DFT results

Compound, Space group, Case, Functional, Remark, Result
B4 ZnO, -, "Zn-site Cr (Cr_Zn), M_tot = 2 μ_B at q = +2, M_tot = 3 μ_B at q = +1", DFT-r2SCAN, "from an extrapolated curve; such barriers missed their lab check, and real ones can be far lower", classical barrier for electron capture at charge state +2 (configuration-coordinate diagram) 0.10 eV; electron capture barrier from Marcus theory (initial charge state +2) 0.10 eV; Marcus barrier for hole capture in charge state +1 0.00 eV
wurtzite GaN, P63mc, "missing Ga atom complexed with Ga-site Ca (v_Ga–Ca_Ga), total spin moment of 1 μB in the -1 charge state and 2 μB in the -2 charge state, with a metastable structure in the -2 charge state", HISS, "one charge is never the lowest (negative U); the pair isn't bound at some charges; from an extrapolated curve; such barriers missed their lab check, and real ones can be far lower", "classical thermal barrier for hole capture from the 1D configuration-coordinate model, starting charge state -2 1.85 eV"
InGaZnO4, P2/m, "interstitial O complexed with In-site W (O_i–W_In), with an ordered cation distribution, In sublattice site surrounded by 6 O at 2.19 Å on average, net spin moment 1 μB when the charge is +2 and 0 μB when it is +1, in a metastable geometry when it is +2", DD-r²SCAN, "one charge is never the lowest (negative U); the carrier changes its orbital on the way; such barriers missed their lab check, and real ones can be far lower", classical barrier for electron capture at charge state +2 (configuration-coordinate diagram) 0.21 eV; electron capture barrier from Marcus theory (initial charge state +2) 0.28 eV; Marcus barrier for hole capture in charge state +1 0.04 eV
alpha-quartz SiO2, P3221, "Na interstitial defect complexed with Si-site Ge (Na_i–Ge_Si), total spin moment of 0 μB in the +1 charge state and 1 μB in the 0 charge state, with a metastable structure in the 0 charge state", HISS, "one charge is never the lowest (negative U); the carrier changes its orbital on the way; from an extrapolated curve; such barriers missed their lab check, and real ones can be far lower", classical barrier for electron capture at charge state +1 (configuration-coordinate diagram) 0.08 eV; electron capture barrier from Marcus theory (initial charge state +1) 0.07 eV; Marcus barrier for hole capture in charge state 0 1.51 eV
β-Ga2O3, -, "Ga-site Pb (Pb_Ga), gallium site having 6 oxygen neighbours, mean distance 2.00 Å, excess of spin-up over spin-down worth 1 μB at charge 0 and 0 μB at charge -1", DFT-HSE06, "one charge is never the lowest (negative U); such barriers missed their lab check, and real ones can be far lower", classical barrier for electron capture at charge state 0 (configuration-coordinate diagram) 0.01 eV; electron capture barrier from Marcus theory (initial charge state 0) 0.01 eV
Si2N2O, Cmc21, "Bi on Si's site, net spin 1 μB at charge 0 and 0 μB at charge -1", DFT-r2SCAN, "such barriers missed their lab check, and real ones can be far lower", "classical thermal barrier for hole capture from the 1D configuration-coordinate model, starting charge state -1 0.39 eV; Marcus barrier for hole capture in charge state -1 0.19 eV"
HfZrO4, Pc, "O-site C (C_O), at an O site coordinated by 1 Hf and 2 Zr (mean distance 2.11 Å), magnetic moment 0 μB in charge state 0 and 1 μB in charge state -1, metastable configuration in charge state -1", DFT-HSE06, "one charge is never the lowest (negative U); a lower electronic state was found; one vibration describes it poorly; from an extrapolated curve; such barriers missed their lab check, and real ones can be far lower", classical barrier for electron capture at charge state 0 (configuration-coordinate diagram) 0.08 eV; electron capture barrier from Marcus theory (initial charge state 0) 0.00 eV
4H-SiC, -, "Si-site Sc complexed with C-site O (Sc_Si–O_C), C_h–Si_k site pair, total magnetization 0 μ_B (q = +1) and 1 μ_B (q = 0)", DD-r²SCAN, "the carrier changes its orbital on the way; such barriers missed their lab check, and real ones can be far lower", "classical thermal barrier for hole capture from the 1D configuration-coordinate model, starting charge state 0 1.30 eV"